GaN, chromium in an interstitial position (Cr(i)) / DFT-HSE06 (remark: a lower state may be missing; a further charge may be stable; this method missed its lab check) / highest stable charge: 3 e / lowest stable charge: 0.00 e
α-Si3N4 (P31c), interstitial Fe / r2SCAN with HSE06 band edges (remark: a lower state may be missing; a further charge may be stable) / highest stable charge: 2 e
monoclinic As2Se3 (No. 12), chlorine-for-selenium substitution (ClSe), at the 4i position with 3 As nearest neighbours at 2.62 Å on average / DD-RSH-CAM (remark: this method missed its lab check) / highest stable charge: 1 e / lowest stable charge: -1 e
cubic TiSrO3, tungsten in an interstitial position (W(i)) / r2SCAN with HSE06 band edges (remark: a lower state may be missing; a further charge may be stable) / highest stable charge: 6 e / lowest stable charge: 0.00 e
4H-SiC (No. 186), palladium in an interstitial position (Pd(i)) / r2SCAN with HSE06 band edges (remark: a lower state may be missing; a further charge may be stable) / highest stable charge: 2 e / lowest stable charge: 0.00 e
alpha-Al2O3 (R-3c), Pb on Al's site / r2SCAN with HSE06 band edges (remark: this method missed its lab check) / highest stable charge: 1 e / lowest stable charge: -1 e
AlN, molybdenum in an interstitial position (Mo(i)) / DD-RSH-CAM (remark: a lower state may be missing; a further charge may be stable; the guest may have taken a host atom's site; this method missed its lab check) / highest stable charge: 5 e
ZnSe, silicon in an interstitial position (Si(i)) / DD-RSH-CAM (remark: a lower state may be missing; the guest may have taken a host atom's site; this method missed its lab check) / highest stable charge: 4 e
CdI2-type HfS2, aluminum-for-hafnium substitution (AlHf) / DFT-HSE06 (remark: a lower state may be missing; a further charge may be stable; not checked against measurements) / highest stable charge: 1 e / lowest stable charge: -1 e
rhombohedral TiZrPb2O6 (No. 160), gallium-for-zirconium substitution (GaZr) / DFT-HSE06 (remark: not checked against measurements) / highest stable charge: 1 e / lowest stable charge: -1 e
orthorhombic ordered Hf0.5Zr0.5O2 (No. 65), zinc in an interstitial position (Zn(i)) / r2SCAN with HSE06 band edges (remark: a lower state may be missing; a further charge may be stable) / highest stable charge: 2 e / lowest stable charge: 0.00 e
α-AlF3, zirconium-for-aluminum substitution (ZrAl) / DFT-HSE06 (remark: this method missed its lab check) / highest stable charge: 1 e
tetragonal TiBaO3, chlorine in an interstitial position (Cl(i)) / DFT-HSE06 (remark: the perfect host is probably unstable at 0 K; a lower state may be missing; the guest may have taken a host atom's site; this method missed its lab check) / highest stable charge: 1 e / lowest stable charge: -1 e
m-HfO2, erbium-for-hafnium substitution (ErHf) / DFT-HSE06 (remark: not checked against measurements) / highest stable charge: 1 e / lowest stable charge: -1 e
trigonal Te, phosphorus in an interstitial position (P(i)) / DD-RSH-CAM (remark: a lower state may be missing; a further charge may be stable; this method missed its lab check) / highest stable charge: 1 e / lowest stable charge: -1 e
trigonal YOF, ruthenium in an interstitial position (Ru(i)) / r2SCAN with HSE06 band edges (remark: a lower state may be missing; the carriers may be the host's own; a charge may not be stable) / highest stable charge: 5 e